First-principles data

Q: What does PBEsol ΔSCF on r2SCAN+rVV10 geometries give for a surface Zr atom (bonded to 6 O, and to N of the adsorbate; 1.8 Å below the adsorbate-free surface's top heavy atom) beside intact adsorbed aniline on OH-terminated m-ZrO<sub>2</sub>(-111) (4.5 bridging OH nm⁻²) (coverage 0.75 × 10¹⁴ cm⁻²) (remark: its lab check passed, but had no case like this; a bond of the surface opens; less sure for a transition metal in a compound)?
A: The ΔBE(Zr 3d5/2) vs. the substrate peak is -0.03 eV.